A carbon atom occupying a nitrogen lattice site (CN) in beta-Si3N4 [P63/m] (q = -1, 3-fold coordinated N site, host N–Si bond lengths 1.73–1.74 Å) was studied in r2SCAN meta-GGA (remark: such values missed their lab check), where its initial-state N 1s BE shift vs. pristine bulk (one atom, 2.8 Å from defect center) equals -0.74 eV, its initial-state N 1s core-level binding-energy shift relative to the perfect crystal, averaged over 8 atoms 2.9 Å from the defect center equals -0.69 eV and its initial-state N 1s core-level binding-energy shift relative to the perfect crystal, averaged over 2 atoms 3.2 Å from the defect center equals -0.51 eV.